Simulation summary

We ran DFT-r2SCAN on As1 Ge23 O72 Si11 Tl1 in P1, triclinic and found that its net magnetization is 0.00 μ_B/atom.